| Formula | Symmetry | Method | Theoretical E_g (direct) [eV] |
|---|---|---|---|
| Lu2YAlO6 | R-3 | HSE06 | 5.718 |